## NaBaAgSnSe4(100) surface (I-4), film thickness 7.4 Å
DFT-r2SCAN results
electron affinity χ: 3.6 eV